Calculated properties

Q: What does TASK give for MgGeTe2 (R-3m)?
A: The hole eff. mass (directional harmonic avg.) is 0.976 m_e.

Task: estimate the mTASK result for PdPtSn2S8 (P-1).
Answer: hole eff. mass (directional harmonic avg.) 0.719 m_e

Task: estimate the r2SCAN+D3(BJ) result for Ge3H12GaN (R3m) (remark: doubtful).
Answer: hole eff. mass (directional harmonic avg.) 1.865 m_e

Task: estimate the GGA-PBEsol result for Cs2ThAu2Te4 (C2/m) (remark: doubtful).
Answer: hole eff. mass (directional harmonic avg.) 0.357 m_e

Q: What does mTASK give for Ti2Ru3P2 (R3m)?
A: The hole eff. mass (directional harmonic avg.) is 0.318 m_e.

Q: What does TASK give for LiYTe2 (I41/amd)?
A: The hole eff. mass (directional harmonic avg.) is 0.395 m_e.

Q: What does GGA-PBEsol give for CdZn2S3 (I-4m2)?
A: The hole eff. mass (directional harmonic avg.) is 0.337 m_e.

Q: What does WC give for Na2GaI3 (Immm)?
A: The hole eff. mass (directional harmonic avg.) is 0.548 m_e.

Task: estimate the GAM result for Fr2Ag3I2Br3 (C2/m) (remark: doubtful).
Answer: hole eff. mass (directional harmonic avg.) 1.918 m_e

Q: What does r²SCAN give for ZnH2CdO2Cl2 (P3m1)?
A: The hole eff. mass (directional harmonic avg.) is 1.417 m_e.

Q: What does r2SCAN+rVV10 give for Sn2PtS3Se3 (P3m1)?
A: The hole eff. mass (directional harmonic avg.) is 1.188 m_e.

Q: What does PBEsol+D3(BJ) give for LiCa2AgBr6 (R3) (remark: doubtful)?
A: The hole eff. mass (directional harmonic avg.) is 2.715 m_e.

Q: What does r²SCAN give for YBr2Cl (P1)?
A: The hole eff. mass (directional harmonic avg.) is 1.336 m_e.

Q: What does MS1 give for K2TaBiO6 (Fm-3m) (remark: doubtful)?
A: The hole eff. mass (directional harmonic avg.) is 1.499 m_e.

Task: estimate the rev-vdW-DF2 result for Sr2Ca4TeSeS4 (C2).
Answer: hole eff. mass (directional harmonic avg.) 0.457 m_e

Q: What does WC give for Mg2CdZnTe4 (P-4m2)?
A: The hole eff. mass (directional harmonic avg.) is 0.285 m_e, the G_H is 12.50 GPa, the aggregate Young's modulus Y (VRH) is 33.99 GPa, the stiffness matrix element C11 is 63.34 GPa and the stiffness matrix element C12 is 24.09 GPa.

Task: estimate the DFT-LDA result for CsHBrI (Pm) (remark: doubtful).
Answer: hole eff. mass (directional harmonic avg.) 0.578 m_e

Task: estimate the r²SCAN result for Na3In3Se2S4 (C2/m) (remark: doubtful).
Answer: hole eff. mass (directional harmonic avg.) 0.674 m_e

Q: What does r²SCAN give for RbCuSe (P-6m2) (remark: doubtful)?
A: The hole eff. mass (directional harmonic avg.) is 0.353 m_e.

Task: estimate the HLE17 result for Ca2SeF2 (I4/mmm).
Answer: hole eff. mass (directional harmonic avg.) 0.841 m_e

Task: estimate the r²SCAN result for Al7P4Sb3 (R3m).
Answer: hole eff. mass (directional harmonic avg.) 0.308 m_e

Q: What does rev-vdW-DF2 give for In2SeBr4 (I4/mmm)?
A: The hole eff. mass (directional harmonic avg.) is 0.401 m_e, the G_H is 7.08 GPa, the aggregate Young's modulus Y (VRH) is 18.28 GPa, the stiffness matrix element C11 is 29.74 GPa and the stiffness matrix element C12 is 8.61 GPa.

Q: What does MS-B86bl give for GaNbO4 (F-43m) (remark: doubtful)?
A: The hole eff. mass (directional harmonic avg.) is 4.322 m_e.

Q: What does GGA-PBEsol give for CaCdSn2P4 (I-4)?
A: The hole eff. mass (directional harmonic avg.) is 0.272 m_e, the G_H is 15.50 GPa, the aggregate Young's modulus Y (VRH) is 42.58 GPa, the stiffness matrix element C11 is 77.19 GPa and the stiffness matrix element C12 is 50.23 GPa.